Calculated properties

formula & symmetry & system & method & remark & result \\
\hline
hexagonal TaNb$_{3}$C$_{2}$N$_{2}$(11$\bar{2}$0) surface & P$\bar{6}$m2, hexagonal & film thickness 7.5 Å & r2SCAN+SOC & - & work function 4.1 eV \\
VPdNi6 & P4/mmm & neutral Pd vacancy, 32-atom cell & r2SCAN & doubtful & mean outward shift of the defect site's first shell of neighbours -0.081 Å; largest shift of a host atom 0.107 Å \\
D019 WIr3 & P63/mmc & neutral N interstitial, 24-atom cell, Ir-rich & PET-MAD-S 1.6 (machine-learned potential) & - & formation energy 3.0 eV \\
trigonal NiCu$_{2}$Zn$_{3}$ & P$\bar{3}$m1, trigonal & - & HSE06 & - & calculated band gap 0.0 eV \\
rhombohedral In$_{2}$ZrI$_{6}$ & R$\bar{3}$, rhombohedral & freestanding sheet, thickness of 4 layers & HISS & - & calculated band gap 2.2 eV \\
tetragonal ZrNb$_{4}$VIr$_{2}$ & P$\bar{4}$m2, tetragonal & - & PET-MAD-S 1.6 (machine-learned potential) & - & formation energy -0.4 eV per atom \\
Au$_{3}$Ag$_{6}$In$_{2}$ & - & film with its surfaces parallel to the (001) planes, ≈10-Å-thick layer with the outermost Ag substituted by Cu, indices in the ordered crystal's lattice basis & HISS & - & work function 4.6 eV \\
ZrPd2Cu & Pmmn & Ta substituting for Zr, 1 in 8 & r2SCAN & - & substitution energy 1.2 eV \\
NbPt2 & I4/mmm & (110) surface, 7.2 Å film & PBEsol & - & density of states within about 0.2 eV of the Fermi level 0.622 states/eV per atom \\
Ba3SrIr2O8 & Amm2 & - & SevenNet-l3i5 (machine-learned potential) & doubtful: the cell and its end members may not have kept one structure & energy of mixing from Ba2IrO4 and Sr2IrO4 in the I4/mmm structure 6.626 meV/atom \\
tetragonal magnesium aluminium oxide (MgAl$_{2}$O$_{4}$) & I4$_{1}$/amd, tetragonal & Ge-on-Mg substitution (Ge$_{Mg}$), substituted fraction x = 1/4 & PBE0-1/3 & - & calculated widest gap near the Fermi level 4.741 eV; calculated gap between filled and empty levels 4.741 eV \\
tetragonal FePtCu$_{2}$(1 0 0) surface & I$\bar{4}$m2, tetragonal & film thickness 3.7 Å & PBEsol+DMFT & - & largest lasting moment of a d shell in the paramagnet 2.866 μB; largest instantaneous moment of a d shell 2.968 μB \\